Within PET-MAD corrected by r2SCAN, by classical dynamics, tetragonal MgCs3H5 [I4/mcm] (remark: an upper limit) is found to have a base-10 logarithm of the hydrogen tracer diffusivity D* (or its upper bound) at 600 K and 2% vacancies on the H sublattice, by MD using a DFT-corrected machine-learning potential of -5.65 cm²/s and a log H-ion conductivity (or upper bound) at 600 K with 2% H vacancies of -0.87 log₁₀ of S/cm.